MnFeSi(101̄0) in #189, 10.9 Å thin film by HSE06 hybrid DFT => density of states within about 0.2 eV of the Fermi level 0.282 states/eV per atom, spin polarisation near the Fermi level -32.26 %, largest spin moment on one atom 3.834 μB
CsPbBiCl₆ in #149, neutral Cl self-interstitial, 27 atoms per supercell by HSE06 hybrid DFT => calculated widest gap near the Fermi level 3.137 eV, calculated gap between filled and empty levels 0.935 eV, net spin moment of the cell 1 μB, largest spin moment on one atom 0.208 μB
In4Ga2PAs5 in P1, neutral In vacancy (site 1 of 4), 36-atom cell by HSE06 hybrid DFT => calculated widest gap near the Fermi level 0.523 eV, calculated gap between filled and empty levels 0.000 eV
La2Pd4GaAs3 in P-4m2, neutral B interstitial, 30-atom cell, from the pure elements by GGA-PBEsol => formation energy 2.31 eV
HfGe2Si3N8 in R-3m, neutral Si-on-Ge antisite, 28-atom cell by B3LYP => calculated widest gap near the Fermi level 2.957 eV, calculated gap between filled and empty levels 2.957 eV
Ag₅Cu in #164 by GGA-PBEsol => density of states within about 0.2 eV of the Fermi level 0.271 states/eV per atom
TaNb₂WS₈ in #44, neutral vacancy on the S sublattice (site 3 of 4), 24 atoms per supercell by HSE06+D3(BJ) => density of states within about 0.4 eV of the Fermi level 0.298 states/eV per atom
ScMnRh6 in Pmmm by r2SCAN meta-GGA => lattice constant a 3.853 Å, lattice constant b 5.445 Å, lattice constant c 5.448 Å